* CaPt12B6 (space group R-3m): r2SCAN meta-GGA mean Bader basin volume (Ca) 15.8 Å³, mean Bader basin volume (Pt) 18.6 Å³, mean Bader basin volume (B) 6.7 Å³
* tetragonal Cu₃CrS₄ (space group I4̄2m, No. 121): r2SCAN meta-GGA mean Bader basin volume (Cu) 13.0 Å³, mean Bader basin volume (Cr) 10.8 Å³, mean Bader basin volume (S) 22.8 Å³